Simulation summary

HSE06 run on Ca2IrPt3Al4 (C222) finished: mean density of states in a window of roughly ±0.4 eV centred on EF = 0.323 states/eV per atom
HISS+SOC run on (0 1 0) TaMo surface (C2/m), 9.0 Å slab (remark: doubtful: it includes the strain energy of another functional's geometry) finished: surface energy = 3.19 J/m^2